DFT results

| compound | space group | theory | formation energy from the elements [eV/atom] |
|---|---|---|---|
| Al2Zr3Hf | No. 164 | HSE06 | -0.37 |
| Ba2GeO2S2 | P21/m | MACE-MPA-0+D3(BJ) (machine-learned potential) | -2.12 |